{"compound": "CsYTe3O8", "space_group": "R-3", "method": "r²SCAN", "mean Bader basin volume (Cs) [Å³]": 35.8, "mean Bader basin volume (Y) [Å³]": 12.7, "mean Bader basin volume (Te) [Å³]": 17.0, "mean Bader basin volume (O) [Å³]": 15.9}
{"compound": "EuNaO₇P₂", "space_group": "P2₁/c", "method": "r²SCAN", "elastic constant (C46) [GPa]": -5.2}
{"compound": "Y6GeAs2Te3", "space_group": "C2/m", "method": "r2SCAN+rVV10", "electrons per atom (filled shells, Y 4d)": 2.0, "electrons per atom (filled shells, Ge 4s)": 1.3, "band centre from the Fermi level (filled shells, Ge 4s) [eV]": -8.44, "electrons per atom (filled shells, Ge 4p)": 3.3, "band centre from the Fermi level (filled shells, Ge 4p) [eV]": -1.96, "electrons per atom (filled shells, As 4s)": 1.5}
{"compound": "P₄Rb₂SiZn₃", "space_group": "C222", "method": "r²SCAN", "nearest neighbours (Si–P) [Å]": 2.30, "nearest neighbours (Zn–P) [Å]": 2.42, "nearest neighbours (Rb–P) [Å]": 3.49}